DFT results

Ba2 Ge1 (Fm$\bar{3}$m) / DFT-r2SCAN / bulk modulus: 22 GPa
Mg3Ti3O8 (C2/c) / r2SCAN+U / bulk modulus: 161 GPa
B12 Be1 Co2 V4 (Immm) / DFT-r2SCAN / bulk modulus: 286 GPa
Ag4 Cu5 O10 (P$\bar{1}$) / DFT-r2SCAN / bulk modulus: 69 GPa
F1 K1 Mn1 Mo1 O4 (C2/c) / DFT-r2SCAN / bulk modulus: 49 GPa
La2MnRh4B4 (Fmmm) / DFT-r2SCAN / bulk modulus: 156 GPa
Cu1 Pt1 Ta1 (Pnma) / DFT-r2SCAN / bulk modulus: 226 GPa
half-Heusler TiNiGe (F$\bar{4}$3m) / DFT-r2SCAN / bulk modulus: 160 GPa
In2 Ni3 O6 (C2/m) / DFT-r2SCAN / bulk modulus: 152 GPa
MnTiGeO6 (Pmn21) / r2SCAN+U / bulk modulus: 242 GPa
C1 Fe6 Ta2 (I4/mmm) / DFT-r2SCAN / bulk modulus: 198 GPa
Pt1 Sr1 Zn4 (P$\bar{6}$m2) / DFT-r2SCAN / bulk modulus: 81 GPa
O7 Si2 Ti2 (P$\bar{1}$) / r2SCAN+U / bulk modulus: 171 GPa
Mo5O14F2 (Cm) / r2SCAN+rVV10 / bulk modulus: 57 GPa
Pb2TiReO6 (C2/m) / DFT-r2SCAN / bulk modulus: 197 GPa
Mg1 N3 Re1 (C2/c) / DFT-r2SCAN / bulk modulus: 103 GPa